Simulation summary

At the PET-OMat-S (machine-learned potential) level, Zn6SSe2Te3 (space group Pm) (-3% biaxial strain in the (001) plane) shows a total energy per atom referenced to zero strain of 16.31 meV/atom and a mean in-plane stress σ_∥ (positive = tensile) of -3.531 GPa. According to DFT (LDA), Sc2RhCoGa4 (space group Amm2, No. 38) (remark: doubtful: it includes the strain energy of another functional's geometry) has a ΔE_f of -0.69 eV/atom. According to DFT (PBEsol), Cs2LiMnH6 (space group P-3m1) has a bulk modulus B of 18 GPa. At the PBEsol+DMFT level, RuCo5Cu2 (space group P-6m2, No. 187) (+2.25% shear strain between [11-20] and [0001]) shows a largest long-lived d-shell local moment in the paramagnetic state of 0.803 Bohr magnetons, a largest instantaneous d-electron local moment of 1.615 Bohr magnetons and an effective mass enhancement of 2.038. At the DFT (r2SCAN) level, AlBPSb (space group Pm, No. 6) (-2% biaxial strain in the (001) plane) (remark: doubtful: the k-mesh, or the interpolation on it, may be too coarse) shows a density of electronic states g(E) within roughly 0.2 eV on either side of the Fermi level of 0.140 states/eV per atom. At the PET-OMat-S (machine-learned potential) level, CdIrSn2 (space group Cmcm, No. 63) (remark: without LO-TO splitting) shows a top zone-centre optical mode of 174 1/cm. According to DFT (PBEsol), Nb2MoAs6 (space group C222, No. 21) has a ΔE_f of -0.21 eV/atom. According to DFT (PBEsol), Ti3NbCu2 (space group P4/mmm, No. 123) (+2.4% biaxial strain in the (100) plane) has an atomic volume of 14.8 Å³/atom. According to DFT (PBEsol), Y5Rh2O12 (space group C2/m, No. 12) (at 4 GPa) has an atomic volume of 12.6 Å³/atom. At the DFT (PBEsol) level, AgSnBi2Te4 (space group P2/m, No. 10) (at 2 GPa) shows an atomic volume of 28.8 Å³/atom. At the hybrid DFT (HSE06) level, α-PbO2-type SnO2 (space group Pbcn, No. 60) (-4.5% biaxial strain in the (100) plane, other dimensions held) shows an E_onset (α = 10 μm⁻¹) of 5.718 eV, a spectral reflectance at 589 nm of 9.400 %, a RI at 589 nm of 1.884, an extinction coefficient k at 589 nm of 0.000, a RI at 193 nm of 2.132 and an extinction coefficient k at 193 nm of 0.250. In experiments on unstrained SnO2 (tetragonal, P42/mnm), the refractive index is 1.997 (293 K). At the PET-OMat-S (machine-learned potential) level, Al3Co4Ag (space group P3m1, No. 156) shows a VRH shear modulus G of 49.62 GPa, a Young's modulus (Voigt–Reuss–Hill average) of 131.3 GPa, an elastic stiffness coefficient c11 of 188.5 GPa, an elastic stiffness coefficient c12 of 100.9 GPa, an elastic stiffness coefficient c13 of 74.44 GPa and an elastic stiffness coefficient c33 of 239.5 GPa.